[r²SCAN] cooperite (PtS), Be dopant on a Pt site, 1 in 16: substitution energy = -0.04 eV
[r2SCAN+SOC] trigonal Au7Cu2 (P-31m, #162), Zn dopant on an Au site (next to 6 Au and 6 Cu), 1 in 21 (remark: doubtful: it includes the strain energy of another functional's geometry): substitution energy = -0.38 eV
[rVV10] monoclinic In4Ga4Se7Te (Pm, #6), Pb dopant on an In site (site 1 of 4), 1 in 8: substitution energy = 1.09 eV
[r2SCAN+rVV10] wurtzite BP (P6_3mc, #186), As dopant on a B site, 1 in 24: substitution energy = 4.90 eV
[GGA-PBEsol] La3Rh2Ag2Ge4 (Immm), Pd substituting for Ag, 1 in 6 (remark: doubtful: it relaxed to a cell whose proportions differ from the given one's by over 8%): substitution energy = -1.12 eV
[optB88-vdW] tetragonal scheelite BiVO4 (I4_1/a, #88), P dopant on a Bi site, 1 in 4 (remark: doubtful: it includes the strain energy of another functional's geometry): substitution energy = 1.58 eV
[PET-OMAD-S (machine-learned potential)] orthorhombic Ca3La3Sn4 (Amm2, #38), Zr dopant on a La site (site 1 of 2), 1 in 9: substitution energy = 1.15 eV
[BEEF-vdW] monoclinic KN2O2SF5 (P2_1/m, #11), P dopant on a N site (2-fold site), 1 in 8: substitution energy = -0.46 eV
[rev-vdW-DF2] trigonal Hf2SSe3 (P3m1, #156), Zr dopant on a Hf site (next to 6 Se), 1 in 8: substitution energy = -0.04 eV
[GGA-PBEsol] trigonal Sc2C (P-3m1, #164), B dopant on a C site, 1 in 9: substitution energy = 1.42 eV
[PET-MAD-S 1.6 (machine-learned potential)] hexagonal Ti5Sn3 (P6_3/mcm, #193), As dopant on a Sn site, 1 in 12: substitution energy = -1.44 eV
[MACE-MPA-0 (machine-learned potential)] tetragonal Cs3RbBr4 (I4/mmm, #139), K dopant on a Rb site, 1 in 5: substitution energy = 0.08 eV
[GGA-PBEsol] monoclinic W2P3 (C2/m, #12), As dopant on a P site (site 1 of 3), 1 in 18: substitution energy = 0.66 eV
[r²SCAN] hexagonal LaAuGe (P-6m2, #187), As dopant on a Ge site, 1 in 12: substitution energy = -0.78 eV
[PET-MAD-S 1.6 (machine-learned potential)] trigonal HfSn2Pt2S10 (P3m1, #156), Sb dopant on a Sn site (site 1 of 2), 1 in 6 (remark: doubtful: it includes the strain energy of another functional's geometry): substitution energy = 1.17 eV
[SevenNet-0 (machine-learned potential)] tetragonal Cs2CaCl2I2 (I4/mmm, #139), Te dopant on an I site, 1 in 10: substitution energy = 1.93 eV
[HSE06+D3(BJ)] kawazulite (Bi2Te2Se), C dopant on a Se site, 1 in 7: substitution energy = 6.25 eV
[MACE-MPA-0 (machine-learned potential)] tetragonal CaCrMnP2 (I-4m2, #119), Na dopant on a Ca site, 1 in 5 (remark: doubtful: it relaxed to a cell whose proportions differ from the given one's by over 8%): substitution energy = 1.62 eV
[r²SCAN] trigonal Pt2In3 (P-3m1, #164), Zr dopant on an In site (6-fold site), 1 in 18 (remark: doubtful): substitution energy = -0.74 eV
[LDA] hexagonal Au3Ag2In3 (P6_3/mcm, #193), Cd dopant on an Ag site, 1 in 8 (remark: doubtful: it includes the strain energy of another functional's geometry): substitution energy = -0.12 eV
[r²SCAN] trigonal Ca3YAl8 (P3m1, #156), Na dopant on a Ca site (next to 12 Al and 4 Ca), 1 in 9: substitution energy = 0.97 eV
[WC] Cu2B2SSe3 (C2), Ag substituting for Cu, 1 in 8 (remark: doubtful: it includes the strain energy of another functional's geometry): substitution energy = 0.49 eV
[r2SCAN+rVV10] delafossite YCuO2 (R-3m), Ga substituting for Cu, 1 in 13: substitution energy = 0.02 eV
[rMS-RPBEl] triclinic Nb2W2S5Se3 (P1, #1), Te dopant on a Se site (site 3 of 3), 1 in 6 (remark: doubtful: it includes the strain energy of another functional's geometry): substitution energy = 0.59 eV